Simulation summary

Within DFT (PBE), HfTi2NbSi4 [Pmmm] is found to have a lowest optical phonon at the zone centre (negative if imaginary) of -42.75 cm⁻¹.

Within Stillinger-Weber (force field), wurtzite CdS [P63mc] (+3% uniaxial strain along [11-20], other dimensions held) is found to have a lowest optical phonon at the zone centre (negative if imaginary) of 94.71 cm⁻¹.

1T-HfS2 was studied in PBE+D3(BJ), where its lowest optical phonon at the zone centre (negative if imaginary) equals 156.3 cm⁻¹.

Within DFT (PBE), HgNa2O2 [I4/mmm] (+2.4% shear, axes [100] and [001]) is found to have a lowest optical phonon at the zone centre (negative if imaginary) of 108.0 cm⁻¹.

Na3AgO2 [R-3m] was studied in DFT (PBEsol), where its lowest optical phonon at the zone centre (negative if imaginary) equals -72.07 cm⁻¹.

ZnGeN2 [R3m] (pressure: 12 GPa) was studied in PET-OMAD-S+D3(BJ) (machine-learned potential), where its lowest optical phonon at the zone centre (negative if imaginary) equals 108.2 cm⁻¹.

Within DFT (PBEsol), Hg2BeSTe2 [Imm2] is found to have a lowest optical phonon at the zone centre (negative if imaginary) of 12.43 cm⁻¹.

SiC [P-6m2] (+1% [1-100] uniaxial strain) was studied in GFN1-xTB (tight binding), where its lowest optical phonon at the zone centre (negative if imaginary) equals 10.04 cm⁻¹.

Within DFT (PBE), a two-dimensional crystal of W2Se3S is found to have a lowest optical phonon at the zone centre (negative if imaginary) of 97.59 cm⁻¹.

Ag3SBr [R3] (on the lattice of Ag3SI) was studied in PET-MAD-S 1.6 (machine-learned potential), where its lowest optical phonon at the zone centre (negative if imaginary) equals 26.81 cm⁻¹.

Pb2BiTaO6 [P4/mmm] was studied in MACE-MPA-0 (machine-learned potential), where its lowest optical phonon at the zone centre (negative if imaginary) equals -248.2 cm⁻¹.

Within DFT (r2SCAN), AlIn2As2Sb [I-4m2] is found to have a lowest optical phonon at the zone centre (negative if imaginary) of 44.31 cm⁻¹.

Within SevenNet-l3i5 (machine-learned potential), Zn13Cr [C2/m] is found to have a lowest optical phonon at the zone centre (negative if imaginary) of 49.98 cm⁻¹.

Within PBE+rVV10L, 1T-HfSe2 (ε_biax = +3% in the (0001) plane, all other strains zero) is found to have a lowest optical phonon at the zone centre (negative if imaginary) of 88.49 cm⁻¹.

α-TiNBr [Pmmn] (-0.75% biaxial strain in the (001) plane) was studied in PET-OMAD-S+D3(BJ) (machine-learned potential), where its lowest optical phonon at the zone centre (negative if imaginary) equals 68.53 cm⁻¹.

CdI2-type MgI2 [P-3m1] was studied in vdW-DF2, where its lowest optical phonon at the zone centre (negative if imaginary) equals 61.21 cm⁻¹.

Within PET-MAD-S 1.6 (machine-learned potential), InSbAl2As4 [Pm] is found to have a lowest optical phonon at the zone centre (negative if imaginary) of 53.42 cm⁻¹.

Ti2SiGe [P2/m] (-3.6% uniaxial strain along [100], other dimensions held) was studied in DFT (PBE), where its lowest optical phonon at the zone centre (negative if imaginary) equals 97.83 cm⁻¹.

Cd4SSe2Te [P3m1] (-1% (0001) biaxial strain) was studied in Stillinger-Weber (force field), where its lowest optical phonon at the zone centre (negative if imaginary) equals 46.00 cm⁻¹.

Al4SbAs3 [P-43m] was studied in DFT (PBEsol), where its lowest optical phonon at the zone centre (negative if imaginary) equals 78.24 cm⁻¹.

Within PET-OMat-S (machine-learned potential), rhombohedral Bi [R-3m] (-1% biaxial strain in the (0001) plane) is found to have a lowest optical phonon at the zone centre (negative if imaginary) of 80.13 cm⁻¹.

Within PET-OMat-S (machine-learned potential), AlNb4ZrN6 [P3m1] is found to have a lowest optical phonon at the zone centre (negative if imaginary) of 79.59 cm⁻¹.

Within DFT (PBE), Ti2PbCaO6 [P4mm] (pressure: 5 GPa) is found to have a lowest optical phonon at the zone centre (negative if imaginary) of 57.04 cm⁻¹, a mean electronic relative permittivity of 6.527, a long-wavelength refractive index (mean over directions) of 2.555 and a birefringence (extraordinary less ordinary index) of -0.148.

Within PET-OMat-S (machine-learned potential), CuLuCsO3 [Imm2] is found to have a lowest optical phonon at the zone centre (negative if imaginary) of -240.8 cm⁻¹.